compound & space group & functional & cell volume per atom [A^3/atom] \\
\hline
triclinic Ba$_{2}$Te$_{2}$SeS & P1 & DFT-PBEsol & 35 \\
Sb4SeTe5 & C2/m & r²SCAN+D3(BJ) & 32 \\